1. purple plague (AuAl2) (Fm-3m): DFT (PBEsol) bulk elastic modulus 115 GPa
2. zincblende AlP: DFT (PBEsol) bulk elastic modulus 87 GPa [measured: bulk modulus = 95 GPa]